Relaxed structures from a DFT study of these cases:
- the reaction Ni* + CH3COOH(g) → Ni(CH3COO)* + 0.5 H2(g) at the added Ni atom (originally bonded to 3 Ni) on Ni(111) with an adatom
- the reaction Ni(CH3COO)* → Ni(CH3COO)(g) at the added Ni atom (originally bonded to 3 Ni) on Ni(111) with an adatom
- the reaction Ni* + CH3COOH(g) → Ni(CH3COO)(g) + 0.5 H2(g) at the added Ni atom (originally bonded to 3 Ni) on Ni(111) with an adatom
- the etch reaction Ni(s) + CH3COOH(g) → Ni(CH3COO)(g) + 0.5 H2(g) of bulk Ni (Fm-3m)
- the added Ni atom (originally bonded to 3 Ni) carrying 1 CH3COO on Ni(111) with an adatom

They can include metastable forms and reference structures, such as a clean host or a free molecule. Learned potentials proposed many of the starting structures, and made any amorphous part.

A slab (2 C, 3 H, 76 Ni and 2 O atoms, net moment 57.7 μB), relaxed in r2SCAN+rVV10 with the first 25 atoms held:
83
Lattice="12.2514 0 0 6.1257 10.61 0 0 0 25" pbc="T T F"
Ni 1.225 0.707 6
Ni 3.675 0.707 6
Ni 6.126 0.707 6
Ni 8.576 0.707 6
Ni 11.026 0.707 6
Ni 2.45 2.829 6
Ni 4.901 2.829 6
Ni 7.351 2.829 6
Ni 9.801 2.829 6
Ni 12.251 2.829 6
Ni 3.675 4.951 6
Ni 6.126 4.951 6
Ni 8.576 4.951 6
Ni 11.026 4.951 6
Ni 13.477 4.951 6
Ni 4.901 7.073 6
Ni 7.351 7.073 6
Ni 9.801 7.073 6
Ni 12.251 7.073 6
Ni 14.702 7.073 6
Ni 6.126 9.195 6
Ni 8.576 9.195 6
Ni 11.026 9.195 6
Ni 13.477 9.195 6
Ni 15.927 9.195 6
Ni 2.45 1.414 7.969
Ni 4.903 1.417 7.981
Ni 7.367 1.431 8.001
Ni 9.786 1.431 8.001
Ni 12.249 1.416 7.981
Ni 3.677 3.537 7.978
Ni 6.128 3.54 7.971
Ni 8.576 3.512 7.989
Ni 11.024 3.541 7.971
Ni 13.475 3.537 7.978
Ni 4.908 5.662 7.983
Ni 7.354 5.66 7.978
Ni 9.798 5.66 7.978
Ni 12.244 5.662 7.983
Ni 14.702 5.659 7.981
Ni 6.129 7.779 7.978
Ni 8.576 7.779 7.966
Ni 11.023 7.78 7.977
Ni 13.475 7.782 7.977
Ni 15.929 7.781 7.977
Ni 7.352 9.901 7.978
Ni 9.801 9.902 7.978
Ni 12.253 9.908 7.983
Ni 14.702 9.908 7.979
Ni 17.15 9.907 7.983
Ni 6.1 2.13 9.945
Ni 11.053 2.131 9.945
Ni 7.331 4.254 9.928
Ni 9.82 4.255 9.928
Ni 0.006 -0.001 9.958
Ni 2.45 0.003 9.954
Ni 4.895 -0.001 9.958
Ni 1.233 2.122 9.958
Ni 3.667 2.122 9.957
Ni 4.895 4.246 9.952
Ni 12.257 4.247 9.952
Ni 14.702 4.247 9.958
Ni 3.675 6.368 9.959
Ni 6.13 6.371 9.98
Ni 8.576 6.383 9.985
Ni 11.022 6.372 9.979
Ni 13.476 6.368 9.959
Ni 4.904 8.482 9.961
Ni 7.355 8.487 9.952
Ni 9.797 8.488 9.952
Ni 12.248 8.483 9.961
Ni 14.702 8.481 9.951
Ni 13.465 10.594 9.951
Ni 15.94 10.595 9.951
Ni 8.576 2.133 10.128
Ni 8.575 4.747 11.764
O 8.584 1.646 12.01
C 8.595 2.301 13.091
O 8.587 3.565 13.189
H 7.903 0.704 14.319
H 9.623 1.039 14.444
C 8.639 1.506 14.363
H 8.467 2.141 15.227

A slab (2 C, 3 H, 76 Ni and 2 O atoms, net moment 57.8 μB), relaxed in r2SCAN+rVV10 with the first 25 atoms held:
83
Lattice="12.2514 0 0 6.1257 10.61 0 0 0 25" pbc="T T F"
Ni 1.225 0.707 6
Ni 3.675 0.707 6
Ni 6.126 0.707 6
Ni 8.576 0.707 6
Ni 11.026 0.707 6
Ni 2.45 2.829 6
Ni 4.901 2.829 6
Ni 7.351 2.829 6
Ni 9.801 2.829 6
Ni 12.251 2.829 6
Ni 3.675 4.951 6
Ni 6.126 4.951 6
Ni 8.576 4.951 6
Ni 11.026 4.951 6
Ni 13.477 4.951 6
Ni 4.901 7.073 6
Ni 7.351 7.073 6
Ni 9.801 7.073 6
Ni 12.251 7.073 6
Ni 14.702 7.073 6
Ni 6.126 9.195 6
Ni 8.576 9.195 6
Ni 11.026 9.195 6
Ni 13.477 9.195 6
Ni 15.927 9.195 6
Ni 2.451 1.415 7.973
Ni 4.9 1.418 7.977
Ni 7.353 1.42 7.978
Ni 9.802 1.418 7.98
Ni 12.249 1.417 7.982
Ni 3.681 3.538 7.981
Ni 6.129 3.536 7.977
Ni 11.007 3.549 7.999
Ni 13.475 3.539 7.982
Ni 8.59 3.551 8.001
Ni 9.797 5.64 8.001
Ni 4.905 5.657 7.977
Ni 7.343 5.665 7.963
Ni 12.25 5.658 7.979
Ni 14.705 5.659 7.981
Ni 6.129 7.779 7.978
Ni 8.578 7.78 7.977
Ni 11.023 7.777 7.978
Ni 13.476 7.781 7.976
Ni 15.93 7.78 7.981
Ni 7.354 9.898 7.982
Ni 9.799 9.903 7.977
Ni 12.249 9.905 7.973
Ni 14.702 9.904 7.976
Ni 17.154 9.901 7.981
Ni 8.565 2.103 9.949
Ni 7.335 4.237 9.926
Ni 8.578 6.386 9.926
Ni 2.451 0.003 9.957
Ni 4.902 0.001 9.956
Ni 1.231 2.121 9.954
Ni 3.674 2.122 9.957
Ni 6.121 2.119 9.954
Ni 11.035 2.102 9.951
Ni 2.458 4.247 9.962
Ni 4.9 4.247 9.972
Ni 12.275 4.251 9.95
Ni 3.68 6.368 9.959
Ni 6.103 6.381 9.985
Ni 11.039 6.386 9.95
Ni 13.483 6.373 9.956
Ni 4.902 8.487 9.959
Ni 7.35 8.489 9.973
Ni 9.803 8.496 9.953
Ni 12.257 8.495 9.957
Ni 14.701 8.49 9.956
Ni 6.129 10.604 9.962
Ni 13.475 10.604 9.957
Ni 15.925 10.604 9.957
Ni 9.794 4.25 10.126
Ni 7.523 5.565 11.761
O 10.184 3.975 12.009
C 9.606 4.287 13.089
O 8.52 4.935 13.186
H 10.657 2.854 14.267
C 10.282 3.872 14.363
H 11.144 4.523 14.523
H 9.606 3.96 15.209

A slab (2 C, 3 H, 76 Ni and 2 O atoms, net moment 57.8 μB), relaxed in r2SCAN+rVV10 with the first 25 atoms held:
83
Lattice="12.2514 0 0 6.1257 10.61 0 0 0 25" pbc="T T F"
Ni 1.225 0.707 6
Ni 3.675 0.707 6
Ni 6.126 0.707 6
Ni 8.576 0.707 6
Ni 11.026 0.707 6
Ni 2.45 2.829 6
Ni 4.901 2.829 6
Ni 7.351 2.829 6
Ni 9.801 2.829 6
Ni 12.251 2.829 6
Ni 3.675 4.951 6
Ni 6.126 4.951 6
Ni 8.576 4.951 6
Ni 11.026 4.951 6
Ni 13.477 4.951 6
Ni 4.901 7.073 6
Ni 7.351 7.073 6
Ni 9.801 7.073 6
Ni 12.251 7.073 6
Ni 14.702 7.073 6
Ni 6.126 9.195 6
Ni 8.576 9.195 6
Ni 11.026 9.195 6
Ni 13.477 9.195 6
Ni 15.927 9.195 6
Ni 2.448 1.416 7.97
Ni 4.901 1.417 7.978
Ni 7.356 1.42 7.983
Ni 9.8 1.419 7.978
Ni 12.249 1.416 7.978
Ni 3.676 3.539 7.982
Ni 6.128 3.538 7.97
Ni 8.577 3.54 7.978
Ni 11.024 3.539 7.967
Ni 13.474 3.538 7.978
Ni 4.922 5.666 8.002
Ni 7.329 5.672 7.989
Ni 9.798 5.656 7.979
Ni 12.247 5.657 7.978
Ni 14.705 5.659 7.984
Ni 6.131 7.759 8.003
Ni 8.577 7.779 7.971
Ni 11.024 7.774 7.983
Ni 13.475 7.78 7.977
Ni 15.929 7.779 7.978
Ni 7.35 9.901 7.982
Ni 9.799 9.902 7.978
Ni 12.251 9.903 7.981
Ni 14.702 9.905 7.977
Ni 17.154 9.9 7.983
Ni 4.892 4.218 9.944
Ni 7.347 4.223 9.927
Ni 8.591 6.381 9.929
Ni 7.368 8.508 9.946
Ni 2.452 0.009 9.958
Ni 4.901 0.001 9.959
Ni 7.35 0.001 9.959
Ni 9.796 0.007 9.961
Ni 12.251 0.008 9.958
Ni 1.224 2.122 9.954
Ni 3.668 2.116 9.958
Ni 6.122 2.118 9.953
Ni 8.58 2.124 9.979
Ni 11.025 2.127 9.953
Ni 9.813 4.237 9.987
Ni 12.246 4.243 9.954
Ni 14.695 4.242 9.959
Ni 11.025 6.361 9.98
Ni 13.466 6.368 9.961
Ni 15.905 6.366 9.952
Ni 9.803 8.494 9.952
Ni 12.25 8.489 9.959
Ni 14.694 8.493 9.952
Ni 17.142 8.508 9.95
Ni 6.131 6.362 10.133
Ni 8.389 5.059 11.764
O 5.692 6.566 12.016
C 6.245 6.214 13.097
O 7.352 5.602 13.197
H 4.934 7.432 14.266
C 5.511 6.516 14.37
H 4.812 5.698 14.56
H 6.201 6.578 15.208

A slab (2 C, 3 H, 76 Ni and 2 O atoms, net moment 57.7 μB), relaxed in r2SCAN+rVV10 with the first 25 atoms held:
83
Lattice="12.2514 0 0 6.1257 10.61 0 0 0 25" pbc="T T F"
Ni 1.225 0.707 6
Ni 3.675 0.707 6
Ni 6.126 0.707 6
Ni 8.576 0.707 6
Ni 11.026 0.707 6
Ni 2.45 2.829 6
Ni 4.901 2.829 6
Ni 7.351 2.829 6
Ni 9.801 2.829 6
Ni 12.251 2.829 6
Ni 3.675 4.951 6
Ni 6.126 4.951 6
Ni 8.576 4.951 6
Ni 11.026 4.951 6
Ni 13.477 4.951 6
Ni 4.901 7.073 6
Ni 7.351 7.073 6
Ni 9.801 7.073 6
Ni 12.251 7.073 6
Ni 14.702 7.073 6
Ni 6.126 9.195 6
Ni 8.576 9.195 6
Ni 11.026 9.195 6
Ni 13.477 9.195 6
Ni 15.927 9.195 6
Ni 2.448 1.416 7.97
Ni 4.901 1.417 7.978
Ni 7.356 1.42 7.983
Ni 9.801 1.419 7.978
Ni 12.25 1.416 7.978
Ni 3.677 3.538 7.982
Ni 6.129 3.537 7.971
Ni 8.577 3.54 7.978
Ni 11.024 3.538 7.966
Ni 13.474 3.537 7.978
Ni 4.922 5.665 8.002
Ni 7.329 5.672 7.989
Ni 9.799 5.656 7.978
Ni 12.247 5.657 7.978
Ni 14.706 5.658 7.983
Ni 6.131 7.759 8.002
Ni 8.577 7.778 7.97
Ni 11.024 7.773 7.983
Ni 13.476 7.779 7.977
Ni 15.93 7.779 7.979
Ni 7.35 9.901 7.982
Ni 9.8 9.901 7.978
Ni 12.251 9.903 7.981
Ni 14.702 9.905 7.977
Ni 17.154 9.9 7.984
Ni 4.893 4.219 9.946
Ni 7.348 4.223 9.929
Ni 8.592 6.38 9.928
Ni 7.369 8.508 9.945
Ni 2.453 0.009 9.957
Ni 4.902 0 9.958
Ni 7.351 0.001 9.959
Ni 9.796 0.007 9.962
Ni 12.251 0.007 9.958
Ni 1.226 2.122 9.954
Ni 3.669 2.116 9.959
Ni 6.123 2.118 9.953
Ni 8.581 2.124 9.979
Ni 11.026 2.127 9.953
Ni 9.813 4.237 9.985
Ni 12.247 4.242 9.953
Ni 14.696 4.241 9.958
Ni 11.026 6.36 9.98
Ni 13.468 6.367 9.962
Ni 15.906 6.365 9.951
Ni 9.804 8.493 9.952
Ni 12.252 8.488 9.959
Ni 14.694 8.493 9.952
Ni 17.142 8.508 9.952
Ni 6.132 6.363 10.13
Ni 8.399 5.058 11.764
O 5.711 6.598 12.013
C 6.283 6.277 13.093
O 7.377 5.641 13.191
H 4.551 6.776 14.243
C 5.629 6.712 14.372
H 6 7.71 14.62
H 5.891 6.04 15.184

A molecule (2 C, 3 H, 1 Ni and 2 O atoms, net moment 1 μB), relaxed in r2SCAN+rVV10:
8
pbc="F F F"
Ni 2.174 1.54 -0.484
O 1.529 -0.237 0.016
C 0.355 0.239 -0.1
C -0.845 -0.604 0.186
O 0.221 1.456 -0.443
H -1.199 -0.369 1.192
H -0.591 -1.66 0.143
H -1.645 -0.364 -0.51

A molecule (2 C, 3 H, 1 Ni and 2 O atoms, net moment 1 μB), relaxed in r2SCAN+rVV10:
8
pbc="F F F"
Ni 1.949 1.071 1.544
O 1.49 -0.309 0.238
C 0.308 0.159 0.27
C -0.761 -0.419 -0.598
O 0.062 1.143 1.036
H -0.712 0.071 -1.573
H -0.593 -1.483 -0.748
H -1.742 -0.233 -0.17
